First-principles data

Crystal	Space group	Case	Method	Result
IrNiCu4Ga4	P4mm	-2.25% uniaxial strain along [001], other dimensions held	PBEsol	average nearest-neighbour interatomic distance 2.516 Å; shortest Ga nearest-neighbour distance 2.479 Å; first-shell Ga bond distance (max.) 3.038 Å
O4 Sn1 V1	No. 65	+1.2% shear strain between [100] and [001]	PBEsol	average nearest-neighbour interatomic distance 1.941 Å; shortest Sn nearest-neighbour distance 2.053 Å; first-shell Sn bond distance (max.) 2.069 Å
Re1 S2 Te2 W1	No. 187	on the lattice of TiReS2Te2	PBE+D3(BJ)	average nearest-neighbour interatomic distance 2.568 Å; average distance from the W site to its 6 nearest neighbors 2.447 Å
Bi1 Rh1	No. 194	on the lattice of PtBi	PBE	average nearest-neighbour interatomic distance 2.847 Å; average distance from the Rh site to its 8 nearest neighbors 2.880 Å
Ba1 La1 O6 P1 Pb1	No. 216	+3% biaxial strain in the (001) plane, other dimensions held	PBEsol	average nearest-neighbour interatomic distance 2.051 Å; shortest P nearest-neighbour distance 1.730 Å; first-shell P bond distance (max.) 1.776 Å
InGaN2	P3m1	+2% biaxial strain in the (10-10) plane, other dimensions held	PBEsol	average nearest-neighbour interatomic distance 2.017 Å; shortest N nearest-neighbour distance 1.951 Å; first-shell N bond distance (max.) 2.209 Å
Al1 As3 Ga2	No. 44	+4.5% biaxial strain in the (001) plane, other dimensions held	PBEsol	average nearest-neighbour interatomic distance 2.534 Å; shortest Al nearest-neighbour distance 2.532 Å; first-shell Al bond distance (max.) 2.534 Å
SnSe (tin selenide)	-	2D form, +0.75% biaxial strain in its plane	PBE	average nearest-neighbour interatomic distance 2.720 Å; thickness between the outermost atoms 2.745 Å; shortest Sn nearest-neighbour distance 2.720 Å; first-shell Sn bond distance (max.) 3.285 Å
CaV2O6	C2/m	+1% uniaxial strain along [001], other dimensions held	PBEsol	average nearest-neighbour interatomic distance 1.777 Å; shortest O nearest-neighbour distance 1.624 Å; first-shell O bond distance (max.) 1.997 Å
tetragonal tungsten monoboride	-	-3% uniaxial strain along [110], other dimensions held	r2SCAN	average nearest-neighbour interatomic distance 2.061 Å; shortest B nearest-neighbour distance 1.864 Å; first-shell B bond distance (max.) 1.864 Å
Cr1 N3 Nb1 Ti1	No. 156	+2% biaxial strain in the (11-20) plane, other dimensions held	PBEsol	average nearest-neighbour interatomic distance 2.105 Å; shortest N nearest-neighbour distance 2.069 Å; first-shell N bond distance (max.) 2.223 Å
Cl6 In1 Li1 Tl2	No. 164	+2% uniaxial strain along [0001], other dimensions held	PBE	average nearest-neighbour interatomic distance 2.709 Å; shortest In nearest-neighbour distance 2.543 Å; first-shell In bond distance (max.) 2.543 Å
KNaNiF4	Fmm2	-1.5% biaxial strain in the (001) plane, other dimensions held	r2SCAN	average nearest-neighbour interatomic distance 2.091 Å; shortest K nearest-neighbour distance 2.431 Å; first-shell K bond distance (max.) 2.757 Å
Hf2 S8 Sn1 Ti1	No. 8	+3% biaxial strain in the (100) plane, other dimensions held	PBE+D3(BJ)	average nearest-neighbour interatomic distance 2.512 Å; shortest Ti nearest-neighbour distance 2.395 Å; first-shell Ti bond distance (max.) 2.572 Å
PbSiSb2	R3m	on the lattice of PbSiBi2	PBEsol	average nearest-neighbour interatomic distance 2.765 Å; average distance from the Sb site to its 4 nearest neighbors 2.884 Å
Co1 Hf1 Ni1 Si2	No. 119	+2.25% shear strain between [100] and [001]	PBEsol	average nearest-neighbour interatomic distance 2.344 Å; shortest Hf nearest-neighbour distance 2.828 Å; first-shell Hf bond distance (max.) 3.072 Å